BiW$_{2}$S$_{4}$Cl$_{2}$F (01$\bar{2}$) surface (space group P1, triclinic) by r²SCAN (remark: may be polar) → surface formation energy 0.49 J m-2
HfCu2As2 (space group P-3m1), (0001) surface by r²SCAN → surface formation energy 0.50 J m-2
InAl2BO6 (space group Pnma), (011) surface by r²SCAN → surface formation energy 1.63 J m-2
strontium thorium nitride (SrTh$_{3}$N$_{4}$) (space group R$\bar{3}$m, rhombohedral), (0001)-oriented surface by r²SCAN → surface formation energy 1.09 J m-2
Sr2MgSe2F2 (space group I4/mmm), (112) surface by r²SCAN (remark: perhaps lowered by a distortion) → surface formation energy 0.41 J m-2
Cs6Pb5InBr18 (space group P-1), (11-1) surface by r²SCAN (remark: perhaps lowered by a distortion) → surface formation energy 0.15 J m-2
CuAl2-type Fe$_{2}$B (312) surface by r²SCAN → surface formation energy 2.73 J m-2
Pd$_{2}$CuAl intermetallic (space group I4/mmm, tetragonal), (101)-oriented surface by r²SCAN → surface formation energy 1.82 J m-2
SrSn2Se5 (space group Cmcm), (134) surface by r2SCAN+rVV10 → surface formation energy 0.50 J m-2
Mg$_{2}$Co$_{5}$SiB$_{2}$ (210) surface (space group P4/mbm, tetragonal), ISPIN = 1 by r²SCAN → surface formation energy 2.62 J m-2
Zn$_{3}$P$_{2}$S$_{8}$ (111) surface (space group P$\bar{4}$n2, tetragonal) by r²SCAN → surface formation energy 0.30 J m-2
LiRe2Al (space group F-43m), (221) surface by r²SCAN → surface formation energy 2.43 J m-2
niobium sulfide (Nb$_{5}$S$_{4}$) (space group I4/m, tetragonal), (110)-oriented surface by r²SCAN → surface formation energy 0.91 J m-2
magnesium tin sulfide (MgSn$_{2}$S$_{3}$) (space group Pnma, orthorhombic), (100)-oriented surface by r²SCAN → surface formation energy 0.23 J m-2
Heusler Pd$_{2}$HfAl (111) surface (space group Fm$\bar{3}$m, cubic) by r²SCAN → surface formation energy 1.73 J m-2
Zr$_{4}$Sb$_{2}$O (110) surface (space group I4/mmm, tetragonal) by r²SCAN → surface formation energy 0.92 J m-2